First-principles data

crystal  symmetry  theory  wavenumber of the lowest-lying optical phonon at the Brillouin zone centre (negative if imaginary) [cm^-1]
ZrGa2  #63  MACE-MPA-0 (machine-learned potential)  80.31
Hg4SSe3  P-43m  DFT (PBEsol)  19.05